Simulation summary

Formula, Symmetry, System, Functional, Remark, Result
WNbGe2Si2(100) surface, C2/m, 8.1 Å film, optB88-vdW, doubtful: it includes the strain energy of another functional's geometry, surface energy per unit area 1.58 J m⁻²
Sr2Ni4SnSb3, P-4m2, "neutral Ni-on-Sb antisite (4-fold site), 30-atom cell", N12, -, average DOS within approximately ±0.4 eV of the Fermi level 0.679 states/eV per atom